{"formula": "amorphous InGaZnO₄ with a low mass density of 5.24 g cm⁻³", "case": "O atom (bonded to 3 In and 1 Ga; 2.66 Å from the defect) at interstitial H (charge +1; as a hydroxyl; nearest metals Zn at 2.4 Å, In at 2.6 Å, In at 2.9 Å, In at 3.1 Å and Ga at 3.2 Å)", "xc": "LAK on r2SCAN geometries", "remark": "such values missed their lab check; a learned potential made the glass", "quadrupole coupling C_Q of ¹⁷O [MHz]": -2.93}
{"formula": "elementary step CH₃CH₂CH₃* + * → CH₃CH₂CH₂* + H* on Ir(211)", "xc": "RPBE//rev-vdW-DF2", "energy of the transition state relative to the gas-phase reactant [eV]": 0.63}
{"formula": "Ta-substituted SnO₂ (P42/mnm, Sn-site dopant fraction x = 6.25%, N_Ta = 1.7×10²¹ cm⁻³)", "case": "non-SOC calculation, ordered array of neutral impurities, host at its undoped r2SCAN lattice constants", "xc": "DFT-r2SCAN", "remark": "not checked against measurements", "mean energy of the lowest Ta d level in the conduction band (above the valence band edge) [eV]": 3.44, "bottom of the lowest Ta d level in the conduction band (above the valence band edge) [eV]": 3.15, "top of the lowest Ta d level in the conduction band (above the valence band edge) [eV]": 3.52, "filling of the lowest Ta d level in the conduction band [%]": 7, "share on Ta of the lowest Ta d level in the conduction band [%]": 56}
{"formula": "elementary step CH₃CH* + * → CH₃C* + H* on Cu(111)", "xc": "harmonic transition-state theory on RPBE//rev-vdW-DF2", "log10 of the forward rate constant in s⁻¹ (200 °C)": 5.6, "log10 of the forward rate constant in s⁻¹ (300 °C)": 6.9, "log10 of the forward rate constant in s⁻¹ (400 °C)": 7.8, "log10 of the backward rate constant in s⁻¹ (300 °C, per site at unit coverages)": 7.6}
{"formula": "BaTiO₃ perovskite", "case": "(110) film clamped to the lattice of SrRuO3, space group Amm2, pseudocubic axes a ≤ b", "xc": "r2SCAN+rVV10", "remark": "not checked against measurements; the cell is polar, so this may be a frozen ferroelectric's response", "ionic polarization from formal charges [μC/cm²]": 20.8}
{"formula": "bare (0001) facet of β-phase Si₃N₄", "case": "band of the antisymmetric Si-N stretch of N bonded to Hf and two Si (mixed with the Hf-N stretch of N bonded to Hf and two Si; one mode per cell) at the reacting site after the step Hf(NEtMe)4 → Hf(NEtMe)3* + NEtMe*, cell area 1.5 nm²", "xc": "r2SCAN+rVV10", "remark": "such values missed their lab check in r2SCAN+rVV10; the product may have lower forms", "harmonic wavenumber [cm-1]": 955, "harmonic wavenumber with D in place of H [cm-1]": 950}
{"formula": "silicon", "case": "point defect Ptᵢ, charge-neutral", "xc": "DFT-r2SCAN", "remark": "rough, as an atom is too loosely held to be harmonic", "stretching force constant between Pt and Si (the 6 nearest Si) [eV/Å²]": 6.0}
{"formula": "amorphous SiO2 with 4.1 OH per nm²", "case": "reaction C3H9OSi* + H* → C3H10OSi at a full inhibitor layer of (diethylamino)trimethylsilane (bound by SiMe3(NEt2) + H* → SiC3H9* + C4H11N; 2.8 per nm²), 1.45 nm² cell", "xc": "rev-vdW-DF2//r2SCAN+rVV10", "remark": "r2SCAN+rVV10 missed its lab check on layers' densities and losses; one patch of a glass that a learned potential made; the slab has a lower form", "reaction energy (to the adsorbed products) [eV]": 1.33, "reaction energy (to the separated products) [eV]": 1.95, "desorption energy of the gaseous product [eV]": 0.62}
{"formula": "hexagonal CaRh₃B₂ (calcium rhodium boride)", "sg": "P6/mmm", "case": "relaxed using the r2SCAN functional", "xc": "PBEsol + Boltzmann transport with a constant relaxation time", "remark": "the same calculation in r2SCAN missed its lab check on Hall coefficients for a constant mean free path; a component's sign depends on the scattering that is assumed", "ordinary weak-field Hall coefficient at 295 K (negative if electron-like) (field along a) [×10⁻¹⁰ m³/C]": 3.10, "ordinary weak-field Hall coefficient at 295 K (negative if electron-like) (field along c) [×10⁻¹⁰ m³/C]": 3.84, "ordinary weak-field Hall coefficient at 295 K (negative if electron-like) (averaged over directions) [×10⁻¹⁰ m³/C]": 3.35}
{"formula": "C11b MoSi₂(110) homojunction with an interfacial nitrogen coverage of 7.1 atoms/nm²", "case": "stack given from the bottom upwards, close-packed rows aligned", "xc": "r2SCAN + Landauer transport", "remark": "this method missed its lab check on sharp joins of pure metals; an idealized interface; sensitive to the cell, as the crystal has few channels", "specific resistance [fΩ m²]": 16.8, "mean electron reflection probability [%]": 65.4, "Landauer conductance per area [×10¹⁵ S/m²]": 0.03906}
{"formula": "gas-phase ligand exchange between MoF₆ and AlCl₃ to form MoClF₅ and AlCl₂F", "xc": "transition-state theory with Eckart tunneling on CCSD(T)//ωB97X-D3(BJ) (ωB97X-V for some structures)", "remark": "not checked against measurements; overstated, as the saddle lies below the reactants; its basis overbinds saddles with such heavy atoms, so the barrier is probably too low", "log10 of the rate constant in cm³ molecule⁻¹ s⁻¹ (100 °C, high-pressure limit)": -13.8, "log10 of the rate constant in cm³ molecule⁻¹ s⁻¹ (200 °C, high-pressure limit)": -13.9, "log10 of the rate constant in cm³ molecule⁻¹ s⁻¹ (300 °C, high-pressure limit)": -14.0, "log10 of the rate constant in cm³ molecule⁻¹ s⁻¹ (400 °C, high-pressure limit)": -14.0}
{"formula": "free-standing (010) slab of polar orthorhombic (Pca21) ZrO₂ with 6 cation layers", "case": "polar axis: c, adsorbate: O as peroxide, atoms added per face per cell: 2, cell area: 27 Å²", "xc": "HSE06 on r2SCAN+rVV10 geometries", "remark": "this method missed its lab check; the k-mesh can miss a band edge", "ionisation energy (from the bulk band edge, mean of both faces) [eV]": 10.24}
{"formula": "NH₃/Mo(110), clean surface", "case": "molecularly adsorbed at 0.89 per nm²", "xc": "rev-vdW-DF2", "shortest bond from adsorbate N to surface Mo [Å]": 2.30}
{"formula": "gas-phase ion-pair formation e⁻ + MoO2Cl(OEt) → MoOCl(OEt)⁺ + O⁻ + e⁻", "xc": "CCSD(T)//ωB97X-D3(BJ)", "remark": "not checked against measurements; some of this molecule's thresholds have a large triples correction", "thermochemical threshold energy at 0 K [eV]": 13.04}
{"formula": "reaction of aqueous RuO₂F(OH)(H₂O) with HF to form RuO₂F₂(H₂O)₂", "xc": "r2SCAN-D4/SMD//B3LYP-D4 with 12 explicit outer waters", "remark": "not checked against measurements, and ωB97M-V/SMD's mean absolute error on binding constants is 1.8 log units", "log10 of the equilibrium constant at 25 °C": -1.6}
{"formula": "one Cr atom on free-standing monolayer 1H-MoS2 with a vacancy of one Mo and all its six S neighbours", "xc": "HSE06+rVV10 on r2SCAN+rVV10 geometries", "remark": "the same calculation in r2SCAN+rVV10 missed its lab check; the empty opening is metastable", "binding energy (at its deepest site, against the free atom, positive if bound) [eV]": 4.83, "energy relative to an adatom on the pristine sheet (at its deepest site) [eV]": -3.61}